DFT results

## Mg2YAu (Cmcm), (001) surface, 12.0 Å film
PBEsol results
E_surf: 1.04 J m-2

## HfSnO4 (P2/c), (010) surface, 11.5 Å film
HSE06 results
calculated band gap: 4.50 eV

## Ga2Zr2Hf (P4/mbm), Sn-on-Ga substitution (SnGa), 1/12 substitution
r²SCAN+SOC results
remark: doubtful: it includes the strain energy of another functional's geometry
substitution energy E_sub: 0.19 eV

## ZnY4N3 (P63/mmc), neutral H interstitial (H_i), 48-atom cell, chemical potentials of the pure elements
r²SCAN+rVV10 results
ΔEf: -0.37 eV